Calculated properties

r2SCAN meta-GGA gives tetragonal MgGa₅Al (space group P4/mmm, no. 123) a colour CIELAB (L*) of 93, a colour CIELAB (a*) of 0.00, a colour CIELAB (b*) of -1 and a colour CIELAB (C*) of 1. r2SCAN meta-GGA gives tetragonal ScZr₂Cu₂ (space group P4/mbm, no. 127) a colour CIELAB (L*) of 76, a colour CIELAB (a*) of 0.00, a colour CIELAB (b*) of 13 and a colour CIELAB (C*) of 13. r2SCAN meta-GGA predicts that monoclinic Hf₃ZnN (space group C2/m, no. 12) has a colour CIELAB (L*) of 77, a colour CIELAB (a*) of -2, a colour CIELAB (b*) of 2 and a colour CIELAB (C*) of 3. r2SCAN meta-GGA gives tetragonal LaRhAs (space group I4₁md, no. 109) a colour CIELAB (L*) of 76, a colour CIELAB (a*) of 2, a colour CIELAB (b*) of 9 and a colour CIELAB (C*) of 10. r2SCAN meta-GGA gives trigonal Ti₂Co₄Al₃ (space group P3̄m1, no. 164) a colour CIELAB (L*) of 78, a colour CIELAB (a*) of -3, a colour CIELAB (b*) of -2 and a colour CIELAB (C*) of 4. r2SCAN meta-GGA gives orthorhombic YRh₂In₅ (space group Immm, no. 71) a colour CIELAB (L*) of 80, a colour CIELAB (a*) of 0.00, a colour CIELAB (b*) of 4 and a colour CIELAB (C*) of 4. r2SCAN meta-GGA predicts that tetragonal La₂Au₃Zn₄In (space group P4̄m2, no. 115) has a colour CIELAB (L*) of 80, a colour CIELAB (a*) of 0.00, a colour CIELAB (b*) of 9 and a colour CIELAB (C*) of 9. r2SCAN meta-GGA predicts that orthorhombic TiRuSi (space group Pnma, no. 62) has a colour CIELAB (L*) of 79, a colour CIELAB (a*) of -1, a colour CIELAB (b*) of 0.00 and a colour CIELAB (C*) of 1. r2SCAN meta-GGA gives monoclinic Pd₈SnGe₂ (space group C2/m, no. 12) a colour CIELAB (L*) of 79, a colour CIELAB (a*) of 0.00, a colour CIELAB (b*) of 5 and a colour CIELAB (C*) of 5. r2SCAN meta-GGA gives trigonal LaScRuO₆ (space group P312, no. 149) a colour CIELAB (L*) of 60, a colour CIELAB (a*) of -4, a colour CIELAB (b*) of 0.00 and a colour CIELAB (C*) of 4. r2SCAN meta-GGA gives orthorhombic CaZn₅Ga₂ (space group Immm, no. 71) a colour CIELAB (L*) of 80, a colour CIELAB (a*) of 4, a colour CIELAB (b*) of -7 and a colour CIELAB (C*) of 8. r2SCAN meta-GGA predicts that orthorhombic Mg₂NiZn (space group Imm2, no. 44) has a colour CIELAB (L*) of 82, a colour CIELAB (a*) of -5, a colour CIELAB (b*) of -5 and a colour CIELAB (C*) of 7. r2SCAN meta-GGA predicts that Cu2Au8Ga (space group C2/m) has a colour CIELAB (L*) of 84, a colour CIELAB (a*) of 3, a colour CIELAB (b*) of 13 and a colour CIELAB (C*) of 13. r2SCAN meta-GGA predicts that HfPd6In5 (space group Cmmm) has a colour CIELAB (L*) of 78, a colour CIELAB (a*) of -2, a colour CIELAB (b*) of 3 and a colour CIELAB (C*) of 4. r2SCAN meta-GGA gives Mo2CuGa5 (space group Cmmm) a colour CIELAB (L*) of 76, a colour CIELAB (a*) of -1, a colour CIELAB (b*) of 0.00 and a colour CIELAB (C*) of 1. r²SCAN+rVV10 gives Ba3Ga2As4 (space group C2/m) a colour CIELAB (L*) of 68, a colour CIELAB (a*) of -1, a colour CIELAB (b*) of -2 and a colour CIELAB (C*) of 2. r2SCAN meta-GGA gives U2PN2 (space group P-3m1) a colour CIELAB (L*) of 71, a colour CIELAB (a*) of -5, a colour CIELAB (b*) of -3 and a colour CIELAB (C*) of 6. r2SCAN meta-GGA predicts that monoclinic Sr₂Zn₄Ga (space group P2₁/m, no. 11) has a colour CIELAB (L*) of 82, a colour CIELAB (a*) of 0.00, a colour CIELAB (b*) of 2 and a colour CIELAB (C*) of 2. r2SCAN meta-GGA gives orthorhombic In₃Sn (space group Immm, no. 71) a colour CIELAB (L*) of 95, a colour CIELAB (a*) of 0.00, a colour CIELAB (b*) of -1 and a colour CIELAB (C*) of 1. r2SCAN meta-GGA predicts that cubic Zr₆Pt₇Ga₁₆ (space group Fm3̄m, no. 225) has a colour CIELAB (L*) of 76, a colour CIELAB (a*) of 3, a colour CIELAB (b*) of -2 and a colour CIELAB (C*) of 4. r2SCAN meta-GGA gives tetragonal NbW₄Cr (space group P4/mmm, no. 123) a colour CIELAB (L*) of 81, a colour CIELAB (a*) of -1, a colour CIELAB (b*) of 1 and a colour CIELAB (C*) of 1. r2SCAN meta-GGA gives tetragonal Nb₂Co₂Al (space group P4/mbm, no. 127) a colour CIELAB (L*) of 81, a colour CIELAB (a*) of 2, a colour CIELAB (b*) of 0.00 and a colour CIELAB (C*) of 2. r2SCAN meta-GGA predicts that hexagonal Sr₂NiAgP₂ (space group P6̄m2, no. 187) has a colour CIELAB (L*) of 64, a colour CIELAB (a*) of -1, a colour CIELAB (b*) of 1 and a colour CIELAB (C*) of 2. r2SCAN meta-GGA predicts that orthorhombic CaPtSb (space group Pnma, no. 62) has a colour CIELAB (L*) of 67, a colour CIELAB (a*) of -1, a colour CIELAB (b*) of -3 and a colour CIELAB (C*) of 4.